- a-SiO2 (4.1 OH/nm²), reaction O-H* + MoCl5 → O-MoCl4* + HCl at a full inhibitor layer of acetic acid (bound by AcOH + OH* → C2H3O2* + H2O; 3.4 per nm²), less one molecule per cell,, 1.45 nm² supercell, gas pressure 10 Pa: transition-state theory on rev-vdW-DF2//r2SCAN+rVV10 (remark: not checked against measurements; one patch of a glass that a learned potential made; the slab has a lower form; with estimated vibrations) lg(r_net / s⁻¹) per site, competing pathways excluded, T = 250 °C -3.1, lg(r_net / s⁻¹) per site, competing pathways excluded, T = 400 °C -2.6, lg(r_net / s⁻¹) per site, competing pathways excluded, T = 550 °C -2.2